Calculated properties

crystal & space group & system & method & remark & result \\
\hline
vanadium disilicide (VSi₂) & P6₂22 & C40-type structure, tensile axis [0001], uniaxial stress state & r²SCAN & not checked against measurements; run without spin, though a magnetic state lies lower at the highest stress & engineering tensile strain at the peak stress 20 % \\
α-cristobalite SiO₂(101) with a single-silanol density of 4.9 nm⁻² & - & band of the O-H stretch of hydrogen-bonded OH bonded to Mo (one mode per cell) at the reacting site before the step O-MoCl3(OH)* + H2O → O-MoCl2(OH)2* + HCl (earlier: MoCl5 binds at O-H and loses Cl as HCl, then H2O replaces the grafted group's Cl with OH, releasing HCl), cell area 1.6 nm² & rev-vdW-DF2 & - & mean length of the stretching bonds 1.013 Å \\
gas-phase electron-impact process TiCl₄·py + e⁻ → TiCl₃·py⁺ + Cl + 2 e⁻ & - & py: pyridine & PBE0-D3(BJ)//ωB97X-D3(BJ) & not checked against measurements & thermochemical threshold energy at 0 K 9.90 eV \\
4H-carborundum & - & Cl-Ga pair (ClC–GaSi), 4H polytype, charge +1, spin 1/2, on the hexagonal site of C and the hexagonal site of Si, about Cs symmetry, nucleus: Si with 3 C at 1.83 Å, 1 Cl at 2.47 Å and 3 Si at 2.62 to 2.63 Å, with the most spin & PBEsol on HSE06 geometries & the isotropic part lacks core polarization & isotropic ²⁹Si hyperfine coupling a -84.0 MHz; axial ²⁹Si hyperfine coupling b (A∥ = a + 2b) -37.1 MHz \\
clean Mo(110) & - & band of the Al-C stretch of CH3 bonded to Al (mixed with the rock of CH3 bonded to Al; one mode per cell) at the reacting site after the step AlMe2(OiPr) → AlMe(OiPr)* + Me*, cell area 1.1 nm² & PBEsol & such values missed their lab check in r2SCAN+rVV10; the product may have lower forms & harmonic wavenumber 623 cm-1 \\
Ir(C₂H₄)₂(acac)/purge/H₂/purge cycle for thermal ALD of Ir on Ir(211) & - & doses: 10 Pa for 2 s then 100 Pa for 10 s, with 5 s purges, acac: acetylacetonate & a mean-field microkinetic model on rev-vdW-DF2 (worse than guessing on published processes) & this model missed its lab check; every site acts as a step edge in the model; the model has no sink for the precursor's carbon, so any that stays limits growth; no sign that the precursor is stable; the precursor may go on decomposing, so the real window may end far lower; the film may be impure & highest temperature of the ALD window (scanned from 50 to 400 °C) 400 °C \\
low-density non-crystalline InGaZnO₄ (mass density 4.75 g/cm³) & - & In atom (bonded to 5 O; 3.85 Å from the defect) at an O vacancy with one H 4.1 Å away (charge +1; as H on metal; the missing O was bonded to 2 Ga and 1 Zn; the metals nearest to the vacant site are Zn at 2.0 Å, Ga at 2.5 Å, Ga at 3.3 Å, In at 3.6 Å and In at 3.7 Å) & r²SCAN & such values missed their lab check, which had only other elements; a learned potential made the glass; includes a lasting rearrangement of the glass & quadrupole coupling C_Q of ¹¹⁵In 209 MHz; field-gradient asymmetry η 0.80 \\
titanium monosilicide (TiSi) & Pnma & V_Ti–S complex & PBEsol on rescaled r2SCAN geometries & not checked against measurements & log10 of the vacancies per host atom needed to trap half of the S (100 °C) -40.9; log10 of the vacancies per host atom needed to trap half of the S (400 °C) -22.9; log10 of the vacancies per host atom needed to trap half of the S (800 °C) -14.6 \\
atomic I adsorbed on Si-terminated tetragonal MoSi₂(112) precovered with 6.5 I per nm² & - & surface cell area 1.24 nm² & rev-vdW-DF2 & the surface itself rearranges; the layer rearranges into a higher form than its reference, and a lower one may exist; the layer has a lower arrangement that the search missed & shortest bond from adsorbate I to surface Si 2.56 Å; shortest bond from adsorbate I to surface Mo 2.93 Å \\
zinc-blende gallium monophosphide & F4̄3m & vanadium atom occupying a Ga lattice site, minimum-energy configuration at every charge state & r²SCAN & not checked against measurements & relaxation volume (charge 0) 1.9 Å³; slope of the formation energy with tensile biaxial strain in the (001) plane (charge 0) -12 meV/%; slope of the formation energy with tensile strain under uniaxial stress along [110] (charge 0) -6 meV/% \\
c-indium sesquioxide & - & N-Ti pair (NO–TiIn), minimum-energy configuration at every charge state & HSE06 & not checked against measurements & lowest principal value of the elastic dipole (positive if it expands the crystal) (charge 0) -7.5 eV; middle principal value of the elastic dipole (positive if it expands the crystal) (charge 0) -7.0 eV; highest principal value of the elastic dipole (positive if it expands the crystal) (charge 0) -6.5 eV \\
gaseous SnCl2(NH3) & - & name: amminedichlorotin & binary-encounter-Bethe (BEB) theory on G0W0 levels//ωB97X-D3(BJ) & not checked against measurements & total electron-impact ionization cross section at 70 eV 15.0 Å²; total electron-impact ionization cross section at 100 eV 14.0 Å²; total electron-impact ionization cross section at 200 eV 10.6 Å²; total electron-impact ionization cross section at 500 eV 5.96 Å²; total electron-impact ionization cross section at 1000 eV 3.55 Å² \\